DFT results

Crystal  Symmetry  System  Theory  Result
ZrSi₃C₄  Pm  at 3 GPa  rev-vdW-DF2  N(E) within ~0.2 eV of EF 0.241 states/eV per atom
Co2NI  P-4m2  -  r2SCAN meta-GGA  N(E) within ~0.2 eV of EF 0.964 states/eV per atom; ⟨vF⟩ 2.060 10⁵ m/s
NiPdPtFe  Pmmm  -  DFT (PBE)  N(E) within ~0.2 eV of EF 0.838 states/eV per atom; ⟨vF⟩ 3.046 10⁵ m/s; electron spin polarization in an energy window around EF -57.42 %; largest atomic spin magnetic moment 3.153 μB
C15 V₂Zr  -  on the lattice of ZrMo2  DFT (PBE)  N(E) within ~0.2 eV of EF 2.684 states/eV per atom
Bi₄Cu₃Mg₃  P-43m  -  PBEsol+D3  N(E) within ~0.2 eV of EF 0.441 states/eV per atom
NiCoGeSi  P2₁/m  +2% biaxial strain in the (010) plane  DFT (PBE)  N(E) within ~0.2 eV of EF 0.375 states/eV per atom
ε-SnAg₃  Pmmn  +1.5% biaxial strain in the (001) plane  DFT (PBE)  N(E) within ~0.2 eV of EF 0.273 states/eV per atom; mean in-plane stress σ∥ (positive = tensile) 1.269 GPa
ReMoSe₄  Cm  on the lattice of MoReTe4  r2SCAN+rVV10  N(E) within ~0.2 eV of EF 0.449 states/eV per atom